Calculated properties

monoclinic SnGeSi2O8 (C2); rigid-ion Morse (force field); lowest optical phonon at the zone centre (negative if imaginary): 45.83 cm⁻¹
monoclinic FeNi3B4 (Cm); PW91; density of states within about 0.2 eV of the Fermi level: 0.372 states/eV per atom; spin polarisation near the Fermi level: 22.10 %; largest spin moment on one atom: 0.489 μB
hexagonal Zr4Al3 (P6/mmm), +1.2% biaxial strain in the (0001) plane; r²SCAN; lattice constant a: 5.505 Å; lattice constant c: 5.348 Å; density: 5.275 g/cm³; mean distance to the nearest neighbour: 2.802 Å; shortest distance from Zr to its first shell of neighbours: 2.568 Å; longest distance from Zr to its first shell of neighbours: 3.428 Å [experiment: unstrained Zr4Al3 (P6/mmm): density = 5.372 g/cm³ (X-ray density); unstrained Zr4Al3 (Z, P6/mmm): a = 5.433, c = 5.39 Å]
orthorhombic Nb3VO8 (Cmmm); LDA; density of states within about 0.4 eV of the Fermi level: 0.518 states/eV per atom; spin polarisation near the Fermi level: 20.25 %; largest spin moment on one atom: 1.480 μB
tetragonal Fe3PtNi2 (P4/mmm), on the lattice of Fe3PtPd2; PBE; density of states within about 0.2 eV of the Fermi level: 0.824 states/eV per atom; spin polarisation near the Fermi level: -57.63 %; largest spin moment on one atom: 2.932 μB
lead chloride, 2D form; PBE; ionization potential: 7.34 eV
tetragonal CaMnB4C4 (P4/m); MACE-MPA-0 (machine-learned potential); lowest optical phonon at the zone centre (negative if imaginary): -76.54 cm⁻¹
cubic ordered Hf0.75Ti0.25O2 (P-43m); PBE; calculated band gap: 3.36 eV
trigonal HfSnSe4 (P-3m1), +0.8% biaxial strain in the (0001) plane; PBE+D3(BJ); calculated band gap: 0.27 eV
tantalum disulfide, 2D form, +0.75% biaxial strain in its plane; PBE; work function: 5.99 eV
TaOTe (Pmn21), at 7.5 GPa; WC; calculated band gap: 0.00 eV
rhombohedral ZnHfP2 (R3m); HSE06@PBE; calculated smallest direct gap: 2.428 eV